First-principles data

| Compound | Symmetry | Case | Functional | Remark | Result | lab value |
|---|---|---|---|---|---|---|
| BAl3As4 | Amm2 | - | PET-MAD-S 1.6 (machine-learned potential) | - | volume 21 A^3/atom | - |
| Hf7V | P-6m2 | on the lattice of Ti7V | BLYP | - | net spin moment 0.1 μ_B/atom | - |
| Mg₅ZnTe₆ | P31m, No. 157 | - | GGA-PBEsol | - | calculated bandgap energy 2.1 eV | - |
| MnCl₂ | Fm-3m, No. 225 | - | PBE+D2 | not the ground state | net spin moment 1.7 μ_B/atom | - |
| Nb7Co6 | R-3m | -1.5% biaxial strain in the (0001) plane | GGA-PBE | - | N(E) within ~0.4 eV of E_F 1.118 states/eV per atom; strain-induced change in total energy 8.225 meV per atom; average in-plane normal stress (+ tensile, − compressive) -5.961 GPa | - |
| anti-Ruddlesden-Popper Sr₄Sb₂O | - | - | PET-OMat-S (machine-learned potential) | - | volume 31 A^3/atom | - |
| NbS2 | - | sheet | GGA-PBEsol | without LO-TO splitting | highest optical phonon frequency at Γ 404 cm-1 | - |
| KLi₄NbO₅ | P-1, No. 2 | ε_biax = +3% in the (001) plane, all other strains zero | GGA-PBEsol | - | strain-induced change in total energy 11.23 meV per atom; average in-plane normal stress (+ tensile, − compressive) 5.668 GPa | - |
| InAl₂P₃ | P3m1, No. 156 | with the lattice vectors of InAl₂As₃ | GGA-PBEsol | - | average nearest-neighbour interatomic distance 2.475 Å; mean distance d_avg of the 4 nearest atoms from the P site 2.520 Å | - |
| rock-salt HgS | Fm-3m | - | LDA (VWN) | - | calculated bandgap energy 0.0 eV | HgS (red HgS, P3121): band gap = 2.1 eV |
| BaCu₃O₄ | Cmmm, No. 65 | - | DFT-LDA | - | maximum first-shell O–neighbour separation r_max 1.925 Å | - |
| Nb₂Mo₂S₇Se | P3m1, No. 156 | - | PBE+D3(BJ) | - | volume 18 A^3/atom | - |